{"compound": "SiCl4 on the Si-terminated (112) surface of tetragonal MoSi2 bearing 2.4 (CH3)3CN species per nm²", "system": "1.65 nm² cell", "method": "rev-vdW-DF2", "remark": "this method missed its lab check on clean surfaces; the clean surface's cell may differ in width", "adsorption energy penalty vs. the clean surface (positive = weaker binding) [eV]": 0.00}
{"compound": "H transfer to the surface (SiHI2* → SiI2* + H*) on the Si-terminated Mo3Si(110) slab with a preadsorbed F layer of 14.8 atoms nm⁻²", "system": "1.35 nm² cell", "method": "rev-vdW-DF2", "remark": "the layer has a lower arrangement that the search missed; the surface itself rearranges; the layer rearranges into a higher form than its reference, and a lower one may exist; may include a further rebuilding of the surface", "Si-H separation at the saddle point for the dissociating bond [angstrom]": 2.14, "imaginary frequency of the transition state (magnitude, rigid slab) [cm⁻¹]": 198, "net Bader charge on the adsorbate in the activated complex [e]": -0.19, "ΔZPE‡ (forward) [eV]": -0.07}
{"compound": "tetragonal ordered AlSb0.5As0.5", "space_group": "P-4m2", "system": "silicon in an interstitial position, an ordered alloy", "method": "r2SCAN+rVV10 with HSE06 band edges", "remark": "a lower state may be missing", "no-phonon line energy for hole trapping by the defect in charge state 0 [eV]": 0.90, "relaxation energy for hole capture in charge state 0 [eV]": 0.80}
{"compound": "amorphous indium gallium zinc oxide with an atomic ratio of In:Ga:Zn = 1:4:1", "system": "Ga atom (neighbours O at 1.87, 1.87, 1.89, 2.00 and 2.26 Å; nearest metal Ga at 3.09 Å; 4.48 Å from the defect) at an O vacancy with one H 2.3 Å away (charge 0; as H on metal; the missing O was bonded to 1 In and 2 Ga; the metals nearest to the vacant site are Ga at 1.7 Å, Ga at 2.0 Å, In at 2.2 Å, Zn at 3.1 Å and Ga at 3.2 Å)", "method": "r²SCAN", "remark": "a learned potential made the glass; this form is never the stable one in HSE06", "s contribution to the local spin moment in the PAW sphere [electrons]": 0.005, "p contribution to the atom's net spin in its projector augmented-wave (PAW) sphere [electrons]": 0.003, "d contribution to the atomic spin moment inside the PAW sphere [electrons]": 0.001}
{"compound": "single Ta atom on freestanding 1H-MoSe2 monolayer with two adjacent Se column vacancies (four Se atoms missing)", "system": "where it lands", "method": "r2SCAN+rVV10", "Bader charge of Ta [e]": 0.96, "m_Hirshfeld(Ta) [Bohr magnetons]": 0.02, "net spin magnetization [Bohr magnetons]": 1, "nearest-neighbour Ta–Mo distance [angstrom]": 2.50, "nearest-neighbour Ta–Se distance [angstrom]": 2.59}
{"compound": "simulation model 2 of a non-crystalline SiO2 layer over non-crystalline InGaZnO4", "system": "Ga atom (bonded to 4 O at 1.82 to 1.89 Å; 3.7 Å from the defect's centre; 1.5 Å into the amorphous InGaZnO4 from the interface) at C on O's site with added F (charge +5; 4.4 Å into the amorphous InGaZnO4 from the interface) in a stack", "method": "HSE06 ΔSCF", "remark": "atoms' shifts narrowly missed their lab check; one small model of the interface; includes a wider rearrangement of the stack; an unsure alignment; atoms move off their sites", "Ga 2p CLS vs. mean BE inside defect-free a-InGaZnO4 [eV]": 1.58}
{"compound": "boron nitride (BN)", "system": "primary knock-on boron atom, hexagonal BN structure, bonded to 3 N, 192-atom cell at 0 K, at r2SCAN+rVV10's lattice, kicked along [0.82 0.18 -1 0.92], 69° from pointing at a bonded neighbour, on a line that passes 0.7 Å from the B atom 4.3 Å ahead", "method": "r2SCAN molecular dynamics", "remark": "not checked against measurements; from the kinematics of one head-on collision with a free atom", "threshold Xe ion energy for any lasting displacement damage [eV]": 122, "knock-on threshold E_th (incident electron energy, any stable defect) [keV]": 147}
{"compound": "substitutional V on the Zr site in amorphous Cu50Zr50", "system": "mean over sites", "method": "r²SCAN", "remark": "not checked against measurements; a learned potential made the glass; only 1 site gave a value", "formation energy of the substitutional atom, bulk V and Zr references [eV]": 0.51}
{"compound": "amorphous indium gallium zinc oxide with an atomic ratio of In:Ga:Zn = 1:3:2", "system": "In atom (bonded to 5 O; 3.86 Å from the defect) at an O vacancy holding one H (charge -1; as H on metal; the missing O was bonded to 2 Ga and 1 Zn; nearest metals Ga at 1.6 Å, Zn at 1.7 Å, Ga at 1.9 Å, Ga at 2.9 Å and Zn at 3.4 Å)", "method": "HSE06 on r2SCAN geometries", "remark": "such values missed their lab check, which had only other elements; a learned potential made the glass; it may ionize in a larger cell; metals trap two of the electrons, and in HSE06 such forms are almost never as stable as charge +1", "indium-115 quadrupolar coupling C_Q [MHz]": 285}
{"compound": "MnP-type NiSi (101) twin boundary with Al in place of Si", "system": "1.98 solute atoms per nm²", "method": "PBEsol + Landauer transport", "remark": "the same calculation in r2SCAN missed its lab check on pure metals' clean boundaries; a lower structure may exist; may not be converged", "added area-specific resistance vs. the undoped boundary [fΩ m²]": 0.36, "resistance-area product [fΩ m²]": 1.96, "average electron reflection coefficient [%]": 55.4, "conductance per area from the Landauer formula [×10¹⁵ S/m²]": 0.2819}
{"compound": "amorphous indium gallium zinc oxide with an atomic ratio of In:Ga:Zn = 2:1:3", "system": "Zn atom (bonded to 5 O; to 4 O without the defect; 2.38 Å from the defect) at interstitial H (charge +1; as a hydroxyl; nearest metals Zn at 2.4 Å, Ga at 2.4 Å, In at 2.4 Å, Zn at 2.6 Å and In at 2.7 Å)", "method": "HSE06 on r2SCAN geometries", "remark": "such values missed their lab check; a learned potential made the glass; includes a lasting rearrangement of the glass", "⁶⁷Zn NMR quadrupolar coupling parameter C_Q [MHz]": 25.5}
{"compound": "tetragonal hafnium orthosilicate (HfSiO4)", "space_group": "I4_1/amd", "system": "pair made of hafnium-site lanthanum and silicon-site phosphorus, in its lowest form at each charge", "method": "HSE06", "remark": "the supercell may bias an open shell's anisotropy; not checked against measurements", "lowest principal value of the defect elastic dipole, q = +1, Fermi energy at the valence-band maximum (expansion positive) [eV]": 19.7, "middle eigenvalue of the elastic dipole tensor, charge state +1, E_F at the valence band maximum (positive for lattice expansion) [eV]": 20.3, "elastic dipole tensor, max. principal value (q = +1, E_F at VBM, > 0 for expansion) [eV]": 23.8}
{"compound": "amorphous Ga-Zn-O with Ga:Zn = 1:1", "system": "O atom (bonded to 1 Ga and 3 Zn; 3.54 Å from the defect) at interstitial H (charge +1; as a hydroxyl; nearest metals Zn at 2.3 Å, Ga at 2.3 Å, Zn at 2.4 Å, Ga at 2.6 Å and Ga at 2.6 Å)", "method": "LAK on r2SCAN geometries", "remark": "such values missed their lab check; a learned potential made the glass", "C_Q (e²qQ/h) of ¹⁷O [MHz]": 2.80}
{"compound": "amorphous indium gallium zinc oxide with an atomic ratio of In:Ga:Zn = 3:2:1", "system": "O atom (bonded to 1 In and 2 Ga at 1.84 to 2.21 Å), defect-free, quenched sample 6", "method": "r²SCAN", "remark": "such values missed their lab check; a learned potential made the glass", "C_Q (e²qQ/h) of ¹⁷O [MHz]": -5.12, "EFG asymmetry parameter η": 0.89}
{"compound": "cubic IrAl", "space_group": "Pm-3m", "system": "random distribution of Ti on the Al sublattice, 6.1 per 100 lattice sites, or 12% of the Al sites", "method": "r2SCAN on PBEsol geometries", "remark": "a cell changed shape, which a film might not allow", "g(E_F), electronic density of states per atom at the Fermi level [states/(eV atom)]": 0.28}
{"compound": "Mg3CdTe4", "space_group": "P-43m", "system": "La on Cd's site, an ordered alloy", "method": "DD-RSH-CAM", "remark": "this charge state isn't settled", "nearest-neighbour La–Te distance, charge state +1 [angstrom]": 3.05, "distance of the La atom from the lattice site, charge +1 [angstrom]": 0.02, "nearest-neighbour La–Te distance, charge state 0 [angstrom]": 3.10, "distance of the La atom from the lattice site, charge 0 [angstrom]": 0.05, "nearest-neighbour La–Te distance, charge state -1 [angstrom]": 3.07, "distance of the La atom from the lattice site, charge -1 [angstrom]": 0.40}
{"compound": "WCl6(g) + 3 H2O(g) → W(s) + 3/2 O2(g) + 6 HCl(g)", "method": "rev-vdW-DF2", "remark": "this method missed its lab check, putting depositions too far uphill", "ΔE_rxn (electronic) [eV]": 8.55, "Δ_rG at 200 °C, p_i = 1 bar for every gas [eV]": 5.66, "Δ_rG at 300 °C, p_i = 1 bar for every gas [eV]": 5.18, "Δ_rG at 400 °C, p_i = 1 bar for every gas [eV]": 4.70}
{"compound": "the gas-phase dissociative electron attachment e⁻ + SbCl3(NHMe2) → SbCl2(NHMe2)⁻ + Cl", "method": "CCSD(T)//ωB97X-D3(BJ)", "remark": "not checked against measurements", "thermochemical onset at 0 K [eV]": 1.57}
{"compound": "O vacancy in amorphous In2O3 (in cells of 150 atoms)", "system": "mean over sites, Fermi level at the conduction band minimum, against ½O2", "method": "HSE06 (relaxed in HSE06)", "remark": "a learned potential made the glass; not checked against measurements; some of its traps are shallow in r2SCAN, and may ionise in a larger cell", "formation energy at charge 0 [eV]": 3.11}
{"compound": "splitting of Al(C2H5)3Cl* into Al(C2H5)2Cl* + C2H5* on the mixed aluminum/ruthenium-terminated RuAl(110) surface", "method": "optB88-vdW//rev-vdW-DF2", "remark": "the same calculation in rev-vdW-DF2 missed its lab check; a bond is so stretched that an adsorbate may be little more than its pieces", "reaction barrier measured from the adsorbed reactant [eV]": 0.25}
{"compound": "the gas-phase abstraction AlH(CH3)2 + O → AlH(CH2)(CH3) + OH", "method": "ωB97X-D3(BJ)", "molar reaction entropy Δ_rS at T = 298 K and p = 1 bar [J/(mol K)]": 19.4, "zero-point energy correction to the reaction enthalpy [kJ mol⁻¹]": -10.0}
{"compound": "amorphous indium gallium zinc oxide with an atomic ratio of In:Ga:Zn = 3:1:1", "system": "In atom (bonded to 5 O and 1 H; to 6 O without the defect; 2.29 Å from the defect) at interstitial H (charge -1; as H on metal; nearest metals In at 1.8 Å, In at 2.3 Å, In at 2.7 Å, In at 3.0 Å and Ga at 3.2 Å)", "method": "LAK on r2SCAN geometries", "remark": "such values missed their lab check, which had only other elements; a learned potential made the glass; usually not the lowest form at this charge", "indium-115 quadrupolar coupling C_Q [MHz]": 264}
{"compound": "BAs (space group F-43m) doped with Zn to 1.1×10²¹ cm⁻³ (3.12% substitution of B)", "system": "periodic array of neutral dopants, at the undoped r2SCAN lattice, no spin-orbit coupling", "method": "TASK on r2SCAN geometries", "remark": "not checked against measurements", "valence band maximum relative to the Fermi level [eV]": 0.401, "distance of the Fermi level below the bottom of the conduction band [eV]": 1.814}
{"compound": "monoclinic hafnia", "system": "pair made of hafnium-site tantalum and hafnium-site zirconium, charge -1, spin 1, about C1 symmetry, nucleus: O with 2 Hf at 2.00 to 2.08 Å and 1 Ta at 2.12 Å, 2.12 Å from the atom with the most spin", "method": "r2SCAN on HSE06 geometries", "quadrupolar coupling constant χ of oxygen-17 [MHz]": -1.51, "N↑ − N↓ in the atom's Voronoi cell [electrons]": 0.077}
{"compound": "cubic ScAl", "space_group": "Pm-3m", "system": "cadmium impurity atoms dissolved, rich limits set by the pure elements or spontaneous vacancies, ignoring other compounds", "method": "PBEsol on r2SCAN geometries", "remark": "the same calculation in r2SCAN missed its lab check; this route is in doubt", "activation energy for Sc-vacancy-mediated diffusion at equilibrium under Sc-rich conditions, referenced to the most stable site [eV]": 4.56, "equilibrium activation energy Q for diffusion via Al vacancies in the Sc-rich limit, measured from its lowest-energy site [eV]": 3.19, "equilibrium activation energy Q for diffusion via Sc vacancies in the Al-rich limit, measured from its lowest-energy site [eV]": 1.83, "activation energy for Al-vacancy-mediated diffusion at equilibrium under Al-rich conditions, referenced to the most stable site [eV]": 4.19}
{"compound": "aqueous cleavage of the Si-H bond of SiH3-H by F⁻ with NH4⁺", "system": "3 further explicit waters, etchant at 1 mol/L, its parts already together, associative path", "method": "ωB97M-V/SMD//B3LYP-D4", "remark": "this method missed its lab check", "E_el(reactant complex) − E_el(separated reactants) [kJ mol⁻¹]": -13.7, "electronic energy change from the separated reactants to the first transition state (forming the Si-F bond) [kJ mol⁻¹]": 12.8, "electronic energy of the intermediate (IM, adduct) relative to the separated-reactant asymptote [kJ mol⁻¹]": 5.4, "ΔE‡_elec (separated reactants → TS2, Si–H bond rupture with H transfer) [kJ mol⁻¹]": 52.8, "ΔE_el(separated reactants → product complex) [kJ mol⁻¹]": -57.9}
{"compound": "amorphous Ga-Zn-O with Ga:Zn = 2:1", "system": "O atom (neighbours Ga at 1.85 Å (which has 2 O), Zn at 1.96 Å (4 O), Zn at 2.02 Å (4 O); 3.02 Å from the defect) at an O vacancy holding one H (charge 0; as H on metal; the missing O was bonded to 2 Ga and 1 Zn; nearest metals Zn at 1.7 Å, Ga at 2.1 Å, Ga at 2.5 Å, Ga at 3.0 Å and Ga at 3.2 Å)", "method": "r²SCAN", "remark": "not checked against measurements; a learned potential made the glass; it may ionize in a larger cell; this form is never the stable one in HSE06", "contact hyperfine parameter for O-17 [MHz]": -80.0, "¹⁷O hyperfine coupling A_xx (smallest-magnitude principal value) [MHz]": -65.0, "intermediate-magnitude ¹⁷O A-tensor principal component [MHz]": -65.0, "largest-magnitude principal value of the ¹⁷O hyperfine tensor [MHz]": -111}
{"compound": "homogeneous gas reaction of Rh(CH2CHCH2)(CO)2 with N2O yielding RhO(CH2CHCH2)(CO)2 and N2 by transfer of an oxygen atom", "method": "transition-state theory with Eckart tunneling on ωB97M-V//ωB97X-D3(BJ)", "remark": "this method missed its lab check on rates; part of the path wasn't followed, so the barrier may be higher; a far lower saddle may exist", "log10 P_rxn (per collision, T = 100 °C, high-pressure limit)": -29.3, "log10 P_rxn (per collision, T = 200 °C, high-pressure limit)": -23.9, "log10 P_rxn (per collision, T = 300 °C, high-pressure limit)": -20.3, "log10 P_rxn (per collision, T = 400 °C, high-pressure limit)": -17.8}
{"compound": "Ta monomer on the bare WC(0001) surface with W termination", "method": "RPBE", "remark": "the same calculation in r2SCAN+rVV10 missed its lab check on metal adatoms", "adatom binding energy relative to the free atom (negative = bound) [eV]": -5.833}
{"compound": "single indium adatom at the B-type step edge, with its triangular microfacet, on copper (111)", "method": "transition-state theory on RPBE with r2SCAN+rVV10's prefactor", "remark": "the same calculation in r2SCAN+rVV10 missed its lab check on barriers", "jump rate per path over the step edge to the lower terrace at 25 °C [s⁻¹]": 8.6e+07, "jump rate per path over the step edge to the lower terrace at 100 °C [s⁻¹]": 5.5e+08, "jump rate per path over the step edge to the lower terrace at 250 °C [s⁻¹]": 4.5e+09, "jump rate per path over the step edge to the lower terrace at 400 °C [s⁻¹]": 1.5e+10}
{"compound": "all-amorphous Al2O3-on-SiO2 stack", "system": "O atom (bonded to 3 Al at 1.77 to 1.82 Å; 2.2 Å from the defect's centre; 2.8 Å into the amorphous Al2O3 from the interface) at an O vacancy (charge 0; 2.6 Å into the amorphous Al2O3 from the interface) in a stack", "method": "HSE06 ΔSCF", "remark": "atoms' shifts narrowly missed their lab check; one small model of the interface", "O 1s core-level shift relative to the same atom in the defect-free structure [eV]": 0.02}
{"compound": "Li-doped ZnTe (F-43m, 2.8×10²⁰ cm⁻³, 1.56% of Zn sites substituted)", "system": "periodic array of neutral dopants, at the undoped r2SCAN+rVV10 lattice, no spin-orbit coupling", "method": "TASK on r2SCAN geometries", "remark": "not checked against measurements", "rms hole–defect scattering matrix element of the dopant multiplied by supercell volume Ω, for q = 0.45 Å⁻¹ at 0.14 eV from the valence band maximum [eV Å³]": 19}